1. cubic Y2O3 [Ia-3], Ca_Y–Hf_Y, -1 charge state, spin-1/2, at Y sites with 6 and 6 O neighbors at average distances of 2.28 and 2.28 Å respectively, near-C1 symmetry: DD-PBE0 on HSE06 geometries spin population summed over all Ca atoms 0.00 electrons, spin population summed over all Hf atoms 0.00 electrons, spin population summed over all O atoms 0.39 electrons, spin population summed over all Y atoms 0.60 electrons
2. a free-standing (001) film of 6 cation layers cut from monoclinic (P21/c) Hf0.5Zr0.5O2, Hf and Zr in alternate planes, 2×1 cell, bare, doped with 1 Sr for Hf and 1 O vacancy per 53 Å² cell, dopants in the outermost cation layer at the face with the lower vacuum level before doping: r2SCAN+rVV10 (remark: not checked against measurements; includes a lasting rearrangement of the host) average bond-vector distortion on doping, cation layer 1 counted from the higher-vacuum-level face of the undoped film 0.01 Å, average bond-vector distortion on doping, cation layer 2 counted from the higher-vacuum-level face of the undoped film 0.02 Å, average bond-vector distortion on doping, cation layer 3 counted from the higher-vacuum-level face of the undoped film 0.03 Å, average bond-vector distortion on doping, cation layer 4 counted from the higher-vacuum-level face of the undoped film 0.06 Å, average bond-vector distortion on doping, cation layer 5 counted from the higher-vacuum-level face of the undoped film 0.18 Å, average bond-vector distortion on doping, cation layer 6 counted from the higher-vacuum-level face of the undoped film 0.71 Å
3. SiH3SiHSiH3 on Si-terminated NiSi2(111) with 15.6 preadsorbed Si atoms per nm², in-plane cell area 1.15 nm²: rev-vdW-DF2 (remark: the surface itself rearranges; the layer rearranges into a lower form than its reference) shortest Si-Si bond length at the adsorbate/surface interface 2.35 Å, r_max(Si–H), adsorbate-internal bonds 1.50 Å, r(Si–Si) within the adsorbate 2.35 Å
4. zinc blende GaN co-doped with 33.3% Ca and 16.7% Nb on the cation sites, zero stress, one Ga24Ca16Nb8N48 special quasirandom structure (SQS): HSE06 on r2SCAN+rVV10 geometries (remark: this method missed its lab check) theoretical bandgap energy (counting any defect levels) 1.70 eV
5. substitutional F on the O site in amorphous In-Zn-O (In:Zn = 5:1), O site, original bond lengths 2.07 Å (Zn) and 2.16, 2.19, 2.33 Å (In): DD-PBE0 (remark: a learned potential made the glass; not checked against measurements; one site in one model; one of its charges may have a lower form; includes a lasting rearrangement of the glass) (+/−) charge transition level below the CBM -0.99 eV
6. non-crystalline SiO2 with free OH at an areal density of 1.4 nm⁻², etch step (*O)2SiF2 + HF(g) + HF(g) → (*O)SiF3 + *OH + HF(g) (HF breaking the Si-O back bond, with a second HF as the proton's relay; once the site has reacted with 1 HF), Si center, neighbors before reaction F (1.58 Å), F (1.58 Å), O (1.59 Å) and O (1.61 Å), scission of the 1.59 Å bond, 1.45 nm² cell: RPBE//r2SCAN+rVV10 (remark: not checked against measurements; one patch of a glass that a learned potential made; one site of one small amorphous model; the surface is metastable, as it has a lower form) co-adsorption energy of the two reactant molecules (negative if bound) -0.34 eV
7. InGaZnO4 [P2/m], N on O's site next to a vacancy of Zn, with its cations ordered, on the O site with 2 Ga + 2 Zn neighbours at a mean 1.99 Å, net spin 2 μB at charge +1 and 1 μB at charge 0: hybrid DFT (HSE06) (remark: one charge is never the lowest (negative U); from an extrapolated curve; such values missed their lab check) Franck–Condon energy E_FC in final charge state 0, from the ground-state geometry of initial charge state +1 1.42 eV, mean number of phonons emitted (Huang–Rhys factor) on relaxing in charge state 0 from the charge +1 geometry 37
8. (Na, Ta) co-substituted perovskite BaTiO3 (1 Na on Ba sites and 1 Ta on Ti sites per 8 formula units), monoclinic Cm, one special quasirandom structure, stress-free, pseudocubic axes a ≤ b ≤ c: DFT (PBEsol) (remark: not checked against measurements; the cell is polar, so this may be a frozen ferroelectric's response; includes local shifts around the defects) ionic contribution to the polarization based on formal charges 20.9 μC cm⁻²
9. amorphous oxide with a metal composition of In:Ga:Zn = 2:3:1, In atom (neighbours O at 2.13, 2.16, 2.18, 2.19, 2.26 and 2.26 Å; nearest metal Zn at 2.86 Å; 2.67 Å from the defect) at interstitial H (charge +1; as a hydroxyl; nearest metals Ga at 2.6 Å, Zn at 2.6 Å, In at 2.7 Å, In at 2.7 Å and In at 2.7 Å): DFT (r2SCAN) (remark: such values missed their lab check, which had only other elements; a learned potential made the glass; the structure isn't a minimum in HSE06; includes a lasting rearrangement of the glass) C_Q(¹¹⁵In) 150 MHz, EFG tensor asymmetry 0.53
10. hydroxylated alpha-phase Al2O3 (0001) with 15.3 × 10¹⁴ bridging OH groups per cm², intact adsorbed Hf(OtBu)4, θ = 0.73 nm⁻²: r2SCAN on r2SCAN+rVV10 geometries adsorption-induced vacuum level shift ΔE_vac (relative to the surface without adsorbate) -0.09 eV
11. cleavage of surface-bound SiCl into adsorbed Cl and Si atoms on the Co/Si-terminated (110) facet of CoSi2: RPBE//rev-vdW-DF2 E_TS − E_IS, with the adsorbed reactant as initial state 1.21 eV
12. N occupying a lattice site of Si with additional H near the interface between a film of HfO2 and its Si(001) substrate, 1.8 Å into the silicon from its upper (001) interface with HfO2 (interface 1): hybrid DFT (HSE06) (remark: one site in one model; one charge is only metastable; includes a wider rearrangement of the stack; its depth differs with its charge; this method missed its lab check) defect level (0/-2) above E_V of silicon 1.33 eV
13. hydrogen-passivated Ge(100)-2×1 surface with a single H on every dimer atom, O atom (in HO3Ru; bonded to Ru) of reacted RuO4 (split into GeHO3Ru (with GeH from the slab, on Ge) and O (on Ge)), θ = 0.78 nm⁻²: r2SCAN on r2SCAN+rVV10 geometries (remark: other products may be lower; less sure, as electrons probably drifted into a level that the hole pulls down) Bader charge of O with the core hole (hole charge included) -0.51 e, adsorbate Bader electron gain in the core-hole state (overstates charge transfer) 0.80
14. V_GaH_2 near the interface of amorphous Al2O3 on amorphous InGaZnO4, z = 2.2 Å into amorphous InGaZnO4, with z = 0 at interface 1: HISS (remark: one site in one model; a metastable level in HSE06; the passivant doesn't stay bonded at the defect; includes a wider rearrangement of the stack; an unsure charge correction; the same calculation in HSE06 missed its lab check) E_t − E_v (0/-1), a-InGaZnO4 1.39 eV
15. amorphous oxide with a metal composition of In:Ga:Zn = 1:4:1, Ga atom (bonded to 5 O; 2.99 Å from the defect) at an O vacancy holding one H (charge -1; as H on metal; the missing O was bonded to 3 Ga and 1 Zn; nearest metals Ga at 1.5 Å, Ga at 1.8 Å, Zn at 2.2 Å, Ga at 2.4 Å and Zn at 3.4 Å): DFT (r2SCAN) (remark: not checked against measurements; a learned potential made the glass; it may ionize in a larger cell; metals trap two of the electrons, and in HSE06 such forms are almost never as stable as charge +1; without the cell's charged background, about 0.2 eV higher per unit of positive charge; with the core hole its sign may differ) ΔE_B(Ga 1s, initial state) with respect to the pristine-film Ga average -0.12 eV, initial-state Ga 1s core-level shift (CLS) from the same atom's binding energy in the pristine structure -0.14 eV
16. β-Si3N4 (0001) with surface densities of 6.0 nm⁻² for NH2 and 6.0 nm⁻² for NH, C atom (in a molecule with no bond to the surface; bonded to 3 H and C) of intact adsorbed BuOH, θ = 0.67 nm⁻²: PBEsol ΔSCF on r2SCAN+rVV10 geometries (remark: not checked against measurements) core-level C 1s binding-energy shift (relative to C bonded to 3 H and C in gaseous BuOH) -1.29 eV
17. otherwise H-terminated Si(110), reaction SiHCl3(g) → SiHCl2* + Cl* (dissociative adsorption) at two top atoms that face each other across a trough (bare Si and bare Si), A = 1.25 nm² per surface cell: transition-state theory on rev-vdW-DF2//r2SCAN+rVV10 (remark: r2SCAN+rVV10 missed its lab check on barriers) log₁₀ of the rate of crossing the barrier from the gas, per free site, in s⁻¹, at p = 1 Torr and T = 400 °C 2.0, log₁₀ of the rate of crossing the barrier from the gas, per free site, in s⁻¹, at p = 1 Torr and T = 600 °C 1.9, log₁₀ of the rate of crossing the barrier from the gas, per free site, in s⁻¹, at p = 1 Torr and T = 800 °C 1.9, log₁₀ of the rate of crossing the barrier from the gas, per free site, in s⁻¹, at p = 1 Torr and T = 1000 °C 1.9, log10[k(400 °C)/s⁻¹], starting from the adsorbed state 11.0, log10[k(600 °C)/s⁻¹], starting from the adsorbed state 11.2
18. SiO2-covered 4H-SiC(1-100), C atom (bonded to 4 Si at 1.88 to 1.92 Å; 4.8 Å from the defect's centre; 1.0 Å into the 4H-SiC from the interface) at interstitial H (charge +1; 1.3 Å into the amorphous SiO2 from the interface) in a stack: PBEsol ΔSCF on HSE06 geometries (remark: atoms' shifts narrowly missed their lab check; one small model of the interface) defect-induced shift in the C 1s binding energy of the same atom 0.36 eV, ΔE_B^initial(C 1s) vs. the same atom without the defect 0.37 eV, final-state (screening) contribution to the C 1s binding energy shift relative to the same atom in the defect-free structure -0.01 eV
19. oxygen vacancy near the a-SiO2/β-Ga2O3(-201) interface, 0.4 Å deep in the a-SiO2 layer measured from interface 2, bonded to 2 Ga and 1 Si: hybrid DFT (HSE06) (remark: one site in one model; shallow levels aren't counted) stable charge state q for E_F at valence-band maximum of β-Ga2O3 2 e, equilibrium charge state for E_F at E_C of β-Ga2O3 0.00 e
20. substrate-free film of 6 cation layers cut parallel to (10-10) from a wurtzite-type ZnO crystal (P63mc), 2x1 cell, bare film, Ca-doped at 1 Zn sites, cell area 34 Å², dopants in the 2nd cation layer: r2SCAN+rVV10 (remark: this method missed its lab check) Ca segregation energy from the middle of the slab, negative values favourable 0.010 eV per Ca
21. interfacial Zr in the Rh(111)/Si3N4(0001) coincidence interface (beta polymorph of Si3N4), solute coverage 1 atom per 1.56 nm², 25:3 coincidence cell, 30° rotation, Si3N4 strained 2% and 2%: RPBE (remark: the same calculation in r2SCAN missed its lab check; an idealized interface, with no sites tried inside the Si3N4; the fracture surfaces are metastable; includes a transfer of charge that parted faces wouldn't have) Rice-Wang change in work of separation per solute atom, solute on the Si3N4 fracture surface (negative if embrittling) 1.11 eV
22. InAl3P4 [P-43m], interstitial Si, an ordered alloy: r2SCAN with HSE06 band edges (remark: a lower state may be missing; the guest may have taken a host atom's site) highest stable defect charge state 4 e
23. C2H5* → C2H4* + H* step on the (101) face of Al/Cu-terminated θ-CuAl2: r2SCAN+rVV10//rev-vdW-DF2 (remark: the same calculation in rev-vdW-DF2 missed its lab check) E_TS − E_IS, with the adsorbed reactant as initial state 1.48 eV
24. sphalerite (ZnS), H_i defect, net spin moment: 1 μB for charge 0, 0 μB for charge -1: DFT (r2SCAN) (remark: one charge is never the lowest (negative U); such values missed their lab check) Franck–Condon energy E_FC in final charge state 0, from the ground-state geometry of initial charge state -1 0.76 eV, mean number of phonons emitted (Huang–Rhys factor) on relaxing in charge state 0 from the charge -1 geometry 47, 1D effective phonon energy ħΩ, charge 0, 0/-1 CCD 15 meV, Franck–Condon energy E_FC in final charge state -1, from the ground-state geometry of initial charge state 0 0.93 eV, mean number of phonons emitted (Huang–Rhys factor) on relaxing in charge state -1 from the charge 0 geometry 45, 1D effective phonon energy ħΩ, charge -1, 0/-1 CCD 20 meV